1. Sr₂CaMgCu₄P₄ in C2/m, monoclinic: PET-OMAD-S (machine-learned potential) G_H 45.59 GPa, aggregate Young's modulus Y (VRH) 113.6 GPa, frequency of the highest optical mode at Γ in the computed cell 334.5 cm-1, ΔH_mix relative to SrCaCu₂P₂ (P3̄m1) and SrMgCu₂P₂ (P3̄m1) 13.82 meV atom⁻¹, Voigt-Reuss-Hill Poisson ratio ν_VRH 0.246, polycrystalline longitudinal sound velocity 5.365 km s⁻¹
2. NbAu in Cmme, orthorhombic: SevenNet-l3i5 (machine-learned potential) (remark: doubtful: it relaxed to a cell whose proportions differ from the given one's by over 8%) G_H 16.21 GPa, aggregate Young's modulus Y (VRH) 47.17 GPa, Voigt-Reuss-Hill Poisson ratio ν_VRH 0.455, polycrystalline longitudinal sound velocity 3.836 km s⁻¹, transverse elastic wave velocity in the polycrystal 1.103 km s⁻¹, θ_D from the mean sound velocity 142.7 K
3. HfZrN in P2/m, monoclinic: PET-OMAD-S (machine-learned potential) G_H 80.55 GPa, aggregate Young's modulus Y (VRH) 206.4 GPa, ΔH_mix relative to Hf₂N (P3̄m1) and Zr₂N (P3̄m1) -0.515 meV atom⁻¹, Voigt-Reuss-Hill Poisson ratio ν_VRH 0.281, polycrystalline longitudinal sound velocity 5.107 km s⁻¹, transverse elastic wave velocity in the polycrystal 2.819 km s⁻¹
4. YLuSc₂InN₅ in C2, monoclinic: MACE-MPA-0 (machine-learned potential) G_H 128.7 GPa, aggregate Young's modulus Y (VRH) 312.1 GPa, frequency of the highest optical mode at Γ in the computed cell 600.2 cm-1, ΔH_mix relative to Y₂Sc₂InN₅ (C2) and Lu₂Sc₂InN₅ (C2) 2.337 meV atom⁻¹, Voigt-Reuss-Hill Poisson ratio ν_VRH 0.212, polycrystalline longitudinal sound velocity 7.089 km s⁻¹
5. BeHg5Te6 in Cm: DFT (PBEsol) G_H 16.01 GPa, aggregate Young's modulus Y (VRH) 42.82 GPa, Voigt-Reuss-Hill Poisson ratio ν_VRH 0.338, polycrystalline longitudinal sound velocity 2.914 km s⁻¹, transverse elastic wave velocity in the polycrystal 1.443 km s⁻¹, θ_D from the mean sound velocity 151.9 K
6. Sc₃RuGa₂Al₃ in P6̄2m, hexagonal: PET-MAD-S 1.6 (machine-learned potential) G_H 63.84 GPa, aggregate Young's modulus Y (VRH) 155.6 GPa, elastic stiffness coefficient c11 167.2 GPa, elastic stiffness coefficient c12 37.71 GPa, elastic stiffness coefficient c13 65.96 GPa, elastic stiffness coefficient c33 158.3 GPa
7. Al₅Ga₃P₄As₄ in Cm, monoclinic: GFN1-xTB (tight binding) G_H 23.30 GPa, aggregate Young's modulus Y (VRH) 60.37 GPa, frequency of the highest optical mode at Γ in the computed cell 389.5 cm-1, Voigt-Reuss-Hill Poisson ratio ν_VRH 0.295, estimated Vickers hardness (empirical correlation) 3.519 GPa, polycrystalline longitudinal sound velocity 4.859 km s⁻¹
8. Cu2InAlTe4 in I-4: PET-OMat-S (machine-learned potential) G_H 20.06 GPa, aggregate Young's modulus Y (VRH) 52.50 GPa, elastic stiffness coefficient c11 62.14 GPa, elastic stiffness coefficient c12 37.52 GPa, elastic stiffness coefficient c13 37.54 GPa, elastic stiffness coefficient c33 62.22 GPa
9. SbGaO₂Se in P4mm, tetragonal: DFT (PBEsol) G_H 22.19 GPa, aggregate Young's modulus Y (VRH) 62.17 GPa, elastic stiffness coefficient c11 172.2 GPa, elastic stiffness coefficient c12 114.6 GPa, elastic stiffness coefficient c13 61.85 GPa, elastic stiffness coefficient c33 141.3 GPa
10. NbAu2 in I4/mmm: PET-OMat-S (machine-learned potential) G_H 47.42 GPa, aggregate Young's modulus Y (VRH) 128.7 GPa, elastic stiffness coefficient c11 212.8 GPa, elastic stiffness coefficient c12 101.5 GPa, elastic stiffness coefficient c13 131.3 GPa, elastic stiffness coefficient c33 191.3 GPa
11. Ti5MnPt6 in Immm: SevenNet-0 (machine-learned potential) G_H 38.09 GPa, aggregate Young's modulus Y (VRH) 107.8 GPa, Voigt-Reuss-Hill Poisson ratio ν_VRH 0.415, polycrystalline longitudinal sound velocity 4.502 km s⁻¹, transverse elastic wave velocity in the polycrystal 1.714 km s⁻¹, θ_D from the mean sound velocity 231.5 K
12. Fr₂NaAlCl₆ in Fm3̄m, cubic: DFT (PBEsol) G_H 12.98 GPa, aggregate Young's modulus Y (VRH) 32.72 GPa, elastic stiffness coefficient c11 39.69 GPa, elastic stiffness coefficient c12 14.34 GPa, elastic stiffness coefficient c44 13.18 GPa
13. PtPd₈ in I4/mmm, tetragonal: PET-OMAD-S (machine-learned potential) G_H 40.26 GPa, aggregate Young's modulus Y (VRH) 113.6 GPa, elastic stiffness coefficient c11 285.9 GPa, elastic stiffness coefficient c12 152.4 GPa, elastic stiffness coefficient c13 201.3 GPa, elastic stiffness coefficient c33 235.4 GPa
14. Zr₂SeS₃ in Pm, monoclinic: r2SCAN+D3(BJ) G_H 24.98 GPa, aggregate Young's modulus Y (VRH) 61.00 GPa, Voigt-Reuss-Hill Poisson ratio ν_VRH 0.221
15. Ti₈Al₂C₃N₃ in P3̄m1, trigonal: PET-OMat-S (machine-learned potential) G_H 126.5 GPa, aggregate Young's modulus Y (VRH) 306.7 GPa, elastic stiffness coefficient c11 348.3 GPa, elastic stiffness coefficient c12 94.44 GPa, elastic stiffness coefficient c13 96.71 GPa, elastic stiffness coefficient c33 326.8 GPa
16. LaRu₂GeN in Cmcm, orthorhombic: PET-MAD-S 1.6 (machine-learned potential) G_H 59.15 GPa, aggregate Young's modulus Y (VRH) 157.3 GPa, Voigt-Reuss-Hill Poisson ratio ν_VRH 0.330, polycrystalline longitudinal sound velocity 5.142 km s⁻¹, transverse elastic wave velocity in the polycrystal 2.591 km s⁻¹, θ_D from the mean sound velocity 342.4 K
17. CrRu₃ in P6₃/mmc, hexagonal: SevenNet-l3i5 (machine-learned potential) G_H 81.79 GPa, aggregate Young's modulus Y (VRH) 221.7 GPa, elastic stiffness coefficient c11 361.5 GPa, elastic stiffness coefficient c12 203.8 GPa, elastic stiffness coefficient c13 181.8 GPa, elastic stiffness coefficient c33 443.7 GPa
18. SrCo2Sb2 in I4/mmm: PET-OMat-S (machine-learned potential) G_H 33.49 GPa, aggregate Young's modulus Y (VRH) 85.58 GPa, elastic stiffness coefficient c11 127.7 GPa, elastic stiffness coefficient c12 39.01 GPa, elastic stiffness coefficient c13 43.84 GPa, elastic stiffness coefficient c33 80.76 GPa
19. SrYCuSe₃ in Cmcm, orthorhombic: PET-OMAD-S (machine-learned potential) G_H 17.07 GPa, aggregate Young's modulus Y (VRH) 45.88 GPa, Voigt-Reuss-Hill Poisson ratio ν_VRH 0.344
20. BaBeAsH in P3m1, trigonal: hybrid DFT (HSE06) G_H 44.15 GPa, aggregate Young's modulus Y (VRH) 105.4 GPa, elastic stiffness coefficient c11 122.9 GPa, elastic stiffness coefficient c12 24.67 GPa, elastic stiffness coefficient c13 30.46 GPa, elastic stiffness coefficient c33 101.0 GPa
21. K₂Cd₂STeSe in Cm, monoclinic: DFT (PBEsol) G_H 8.29 GPa, aggregate Young's modulus Y (VRH) 21.86 GPa, frequency of the highest optical mode at Γ in the computed cell 328.1 cm-1, ΔH_mix relative to K₂Cd₂STe₂ (C2/m) and K₂Cd₂SSe₂ (C2/m) 5.129 meV atom⁻¹, Voigt-Reuss-Hill Poisson ratio ν_VRH 0.319, polycrystalline longitudinal sound velocity 2.733 km s⁻¹
22. K₂SrCdBi₂ in P4̄m2, tetragonal: DFT (r2SCAN) G_H 10.50 GPa, aggregate Young's modulus Y (VRH) 26.66 GPa, ΔH_mix relative to KSrBi (P4/nmm) and KCdBi (P4/nmm) -28.60 meV atom⁻¹, Voigt-Reuss-Hill Poisson ratio ν_VRH 0.270, polycrystalline longitudinal sound velocity 2.586 km s⁻¹, transverse elastic wave velocity in the polycrystal 1.452 km s⁻¹
23. Hf₄TiC₂N₃ in Immm, orthorhombic: SevenNet-l3i5 (machine-learned potential) G_H 143.7 GPa, aggregate Young's modulus Y (VRH) 361.9 GPa, Voigt-Reuss-Hill Poisson ratio ν_VRH 0.259, polycrystalline longitudinal sound velocity 6.125 km s⁻¹, transverse elastic wave velocity in the polycrystal 3.491 km s⁻¹, θ_D from the mean sound velocity 509.4 K
24. Cd3Zn3Te4Se2 in Cm: DFT (PBEsol) G_H 18.65 GPa, aggregate Young's modulus Y (VRH) 49.52 GPa, Voigt-Reuss-Hill Poisson ratio ν_VRH 0.327, polycrystalline longitudinal sound velocity 3.555 km s⁻¹, transverse elastic wave velocity in the polycrystal 1.801 km s⁻¹, θ_D from the mean sound velocity 195.8 K
25. BaSrUNiO₆ in F4̄3m, cubic: HISS G_H 60.17 GPa, aggregate Young's modulus Y (VRH) 157.4 GPa, highest spin magnetic moment among all atomic sites 1.732 Bohr magnetons, Voigt-Reuss-Hill Poisson ratio ν_VRH 0.308, polycrystalline longitudinal sound velocity 5.428 km s⁻¹, transverse elastic wave velocity in the polycrystal 2.857 km s⁻¹
26. Au₅In in P2/m, monoclinic: SevenNet-0 (machine-learned potential) G_H 2.61 GPa, aggregate Young's modulus Y (VRH) 7.79 GPa, Voigt-Reuss-Hill Poisson ratio ν_VRH 0.489, polycrystalline longitudinal sound velocity 2.770 km s⁻¹, transverse elastic wave velocity in the polycrystal 0.402 km s⁻¹, θ_D from the mean sound velocity 51.50 K
27. Sc₄C₃ in I4̄3d, cubic: PET-OMat-S (machine-learned potential) G_H 43.46 GPa, aggregate Young's modulus Y (VRH) 115.2 GPa, elastic stiffness coefficient c11 151.3 GPa, elastic stiffness coefficient c12 89.60 GPa, elastic stiffness coefficient c44 54.67 GPa, Voigt-Reuss-Hill Poisson ratio ν_VRH 0.326
28. La₂SnPbO₂ in P4mm, tetragonal: SevenNet-0 (machine-learned potential) G_H 15.49 GPa, aggregate Young's modulus Y (VRH) 42.26 GPa, ΔH_mix relative to LaSnO (P4/nmm) and LaPbO (P4/nmm) 11.10 meV atom⁻¹, Voigt-Reuss-Hill Poisson ratio ν_VRH 0.364, polycrystalline longitudinal sound velocity 3.175 km s⁻¹, transverse elastic wave velocity in the polycrystal 1.468 km s⁻¹
29. Sc₃Zn₂Ga in P3̄m1, trigonal: PET-MAD-S 1.6 (machine-learned potential) G_H 41.93 GPa, aggregate Young's modulus Y (VRH) 105.8 GPa, elastic stiffness coefficient c11 148.2 GPa, elastic stiffness coefficient c12 47.74 GPa, elastic stiffness coefficient c13 32.07 GPa, elastic stiffness coefficient c33 147.9 GPa
30. FeCo3Pd2 in P-3m1: MACE-MPA-0 (machine-learned potential) G_H 70.79 GPa, aggregate Young's modulus Y (VRH) 186.8 GPa, elastic stiffness coefficient c11 291.4 GPa, elastic stiffness coefficient c12 122.4 GPa, elastic stiffness coefficient c13 102.1 GPa, elastic stiffness coefficient c33 316.2 GPa
31. RhPt₄Al₅ in P4/m, tetragonal: MACE-MPA-0 (machine-learned potential) (remark: doubtful: it relaxed to a cell whose proportions differ from the given one's by over 8%) G_H 62.26 GPa, aggregate Young's modulus Y (VRH) 169.8 GPa, elastic stiffness coefficient c11 283.7 GPa, elastic stiffness coefficient c12 144.2 GPa, elastic stiffness coefficient c13 184.9 GPa, elastic stiffness coefficient c33 282.4 GPa
32. SrIrIn₂Ga₂ in Pmma, orthorhombic: PET-OMat-S (machine-learned potential) G_H 38.08 GPa, aggregate Young's modulus Y (VRH) 95.07 GPa, Voigt-Reuss-Hill Poisson ratio ν_VRH 0.248, polycrystalline longitudinal sound velocity 3.758 km s⁻¹, transverse elastic wave velocity in the polycrystal 2.175 km s⁻¹, θ_D from the mean sound velocity 255.3 K